DFT (r2SCAN) predicts that Ba2IrO4 (C2/c) has an elastic shear modulus of 31 GPa and a Young's modulus E of 83 GPa.
DFT (r2SCAN) gives Zn<sub>2</sub>PtTa<sub>4</sub> (Cmmm) an elastic shear modulus of 108 GPa and a Young's modulus E of 276 GPa.
DFT (r2SCAN) gives TiSr<sub>2</sub>GeO<sub>6</sub> (Fm-3m) an elastic shear modulus of 127 GPa and a Young's modulus E of 312 GPa.
r2SCAN+rVV10 gives TaCu<sub>2</sub>LiS<sub>4</sub> (P-42m) an elastic shear modulus of 16 GPa and a Young's modulus E of 40 GPa.
r2SCAN+rVV10 gives Ge<sub>9</sub>Te<sub>2</sub> (P-4m2) an elastic shear modulus of 26 GPa and a Young's modulus E of 66 GPa.
DFT (r2SCAN) gives AuRhMn<sub>2</sub> (P4/nmm) an elastic shear modulus of 55 GPa and a Young's modulus E of 145 GPa.
r2SCAN+rVV10 gives ordered Sr<sub>0.5</sub>Ca<sub>0.5</sub>I<sub>2</sub> (P2<sub>1</sub>2<sub>1</sub>2<sub>1</sub>) an elastic shear modulus of 11 GPa and a Young's modulus E of 28 GPa.
r2SCAN+U+rVV10 gives CuCaSe<sub>4</sub>O<sub>10</sub> (P-1) an elastic shear modulus of 16 GPa and a Young's modulus E of 39 GPa.
r2SCAN+rVV10 predicts that Mo<sub>11</sub>CrIn<sub>3</sub>KS<sub>12</sub> (P1) has an elastic shear modulus of 24 GPa and a Young's modulus E of 62 GPa.
r2SCAN+rVV10 predicts that Pd<sub>2</sub>Mn<sub>3</sub> (Cmcm) has an elastic shear modulus of 57 GPa and a Young's modulus E of 149 GPa.
DFT (r2SCAN) gives ZnSr<sub>2</sub>Si (P2<sub>1</sub>/m) an elastic shear modulus of 25 GPa and a Young's modulus E of 60 GPa.
DFT (r2SCAN) predicts that BaThS3 (Pnma) has an elastic shear modulus of 35 GPa and a Young's modulus E of 89 GPa.
DFT (r2SCAN) predicts that Ir<sub>3</sub>Pd<sub>2</sub>Hg<sub>3</sub>Te<sub>6</sub> (Cmcm) has an elastic shear modulus of 25 GPa and a Young's modulus E of 68 GPa.
DFT (r2SCAN) gives LuTiSi (P4/nmm) an elastic shear modulus of 64 GPa and a Young's modulus E of 159 GPa.
r2SCAN+D4 predicts that Nb<sub>2</sub>Sb<sub>3</sub>S<sub>4</sub> (P2<sub>1</sub>/m) has an elastic shear modulus of 23 GPa and a Young's modulus E of 61 GPa.
r2SCAN+U predicts that V<sub>2</sub>Cr<sub>2</sub>AlLiO<sub>8</sub> (C222<sub>1</sub>) has an elastic shear modulus of 83 GPa and a Young's modulus E of 215 GPa.
r2SCAN+rVV10 predicts that In<sub>2</sub>CdSiP<sub>4</sub> (I-42m) has an elastic shear modulus of 37 GPa and a Young's modulus E of 96 GPa.
DFT (r2SCAN) gives Al<sub>2</sub>Ga<sub>4</sub>Cu<sub>6</sub>Ta (Immm) an elastic shear modulus of 74 GPa and a Young's modulus E of 190 GPa.
DFT (r2SCAN) predicts that Co<sub>2</sub>B (I4/mcm) has an elastic shear modulus of 134 GPa and a Young's modulus E of 346 GPa.
DFT (r2SCAN) predicts that V<sub>2</sub>TaSi (P4<sub>2</sub>/mmc) has an elastic shear modulus of 89 GPa and a Young's modulus E of 232 GPa.
DFT (r2SCAN) predicts that V<sub>12</sub>Ag<sub>11</sub>O<sub>36</sub> (Cm) has an elastic shear modulus of 16 GPa and a Young's modulus E of 44 GPa.
DFT-PBEsol gives CsRh4Ge3 (P4/mmm) an elastic shear modulus of 32 GPa and a Young's modulus E of 81 GPa.
r2SCAN+rVV10 gives Ta14W2Sb (I4/mmm) an elastic shear modulus of 65 GPa and a Young's modulus E of 178 GPa.
DFT (r2SCAN) predicts that ordered Zn<sub>7</sub>In<sub>0.5</sub>Ga<sub>1.5</sub>O<sub>10</sub> (P2/m) has an elastic shear modulus of 48 GPa and a Young's modulus E of 132 GPa.
DFT (r2SCAN) predicts that Sn<sub>2</sub>Zr<sub>3</sub>C<sub>2</sub> (R-3m) has an elastic shear modulus of 83.8 GPa and a Young's modulus E of 208 GPa.
r2SCAN+rVV10 predicts that BeZn<sub>3</sub>O<sub>4</sub> (Pmn2<sub>1</sub>) has an elastic shear modulus of 59 GPa and a Young's modulus E of 159 GPa.
r2SCAN+rVV10 gives Sn<sub>3</sub>Bi<sub>5</sub>Y<sub>8</sub>Te<sub>24</sub> (Cm) an elastic shear modulus of 15 GPa and a Young's modulus E of 38 GPa.
DFT (r2SCAN) predicts that Tb<sub>5</sub>SiSe<sub>4</sub> (I4/m) has an elastic shear modulus of 47 GPa and a Young's modulus E of 118 GPa.
DFT (r2SCAN) predicts that Be2PoTe (P-4m2) has an elastic shear modulus of 38 GPa and a Young's modulus E of 93 GPa.
DFT (r2SCAN) gives Ti<sub>3</sub>Sc<sub>6</sub>C<sub>8</sub> (P-31m) an elastic shear modulus of 92 GPa and a Young's modulus E of 232 GPa.
DFT (r2SCAN) predicts that ordered Ta<sub>0.5</sub>Nb<sub>1.5</sub>In<sub>5</sub> (Amm2) has an elastic shear modulus of 62 GPa and a Young's modulus E of 155 GPa.
DFT (r2SCAN) gives Sr<sub>2</sub>BN<sub>2</sub>Cl (Pnma) an elastic shear modulus of 20 GPa and a Young's modulus E of 54 GPa.